DFT results

When La$_{3}$SbO (Pm-3m, no. 221) is calculated with r²SCAN+rVV10, the formation energy is -1.80 eV per atom. We ran r²SCAN+rVV10 on HfZr$_{2}$N$_{4}$ (Cmcm, no. 63) and found that its formation energy is -1.85 eV per atom. We ran DFT (r2SCAN) on LuSnO (P4/nmm) and found that its formation energy is -2.30 eV per atom. When YRh$_{6}$Sb$_{4}$ (P-6m2, no. 187) is calculated with DFT (r2SCAN), the formation energy is -0.64 eV per atom. When GaAlAsP (R3m) is calculated with r²SCAN+rVV10, the formation energy is -0.55 eV per atom. When MnFeAl (P4/nmm, no. 129) is calculated with DFT (r2SCAN), the formation energy is -0.19 eV per atom. When Pd$_{4}$Ag$_{7}$Au (P-1, no. 2) is calculated with r²SCAN+rVV10, the formation energy is -0.08 eV per atom. When KPb2(CO3)2F (P63/mmc) is calculated with r²SCAN+rVV10, the formation energy is -1.80 eV per atom. When Y$_{3}$Rh$_{2}$Au$_{3}$ (P-62m, no. 189) is calculated with DFT (r2SCAN), the formation energy is -0.88 eV per atom. When Be$_{4}$TeO$_{7}$ (F-43m, no. 216) is calculated with hybrid DFT (HSE06), the formation energy is -2.24 eV per atom. When FeCoP (Pnma, no. 62) is calculated with DFT (r2SCAN), the formation energy is -0.43 eV per atom. We ran hybrid DFT (HSE06) on InAlP$_{2}$ (I-42d, no. 122) and found that its formation energy is -0.54 eV per atom. We ran r²SCAN+U on Mg2Ru3O8 (C2/m) and found that its formation energy is -1.59 eV per atom. When stillwellite-type lanthanum borogermanate (P3$_{1}$21, no. 152) is calculated with DFT (r2SCAN), the formation energy is -2.76 eV per atom. When Sc$_{6}$Os$_{7}$Al$_{16}$ (Fm-3m, no. 225) is calculated with r²SCAN+rVV10, the formation energy is -0.64 eV per atom. We ran r²SCAN+rVV10 on Cu$_{3}$Ga$_{3}$Te$_{4}$Se$_{2}$ (C2, no. 5) and found that its formation energy is -0.38 eV per atom. When Li4NpO5 (I4/m) is calculated with r²SCAN+U, the formation energy is -2.60 eV per atom. We ran DFT (r2SCAN) on SmMgPt (P-62m, no. 189) and found that its formation energy is -0.99 eV per atom. When YNiSi (Pnma) is calculated with DFT (r2SCAN), the formation energy is -0.83 eV per atom. When LiLa(CN$_{2}$)$_{2}$ (P2$_{1}$/m, no. 11) is calculated with r²SCAN+rVV10, the formation energy is -0.91 eV per atom. We ran r²SCAN+rVV10 on CaGeSe$_{2}$ (P4/mmm, no. 123) and found that its formation energy is -1.22 eV per atom. We ran hybrid DFT (HSE06) on CaMg$_{28}$FeCr$_{2}$O$_{32}$ (Fmmm, no. 69) and found that its formation energy is -2.68 eV per atom. We ran r²SCAN+rVV10 on La$_{4}$Pt$_{3}$Te (P6$_{3}$/mmc, no. 194) and found that its formation energy is -1.35 eV per atom. When Sc$_{3}$InS$_{6}$ (R3, no. 146) is calculated with r²SCAN+rVV10, the formation energy is -1.81 eV per atom.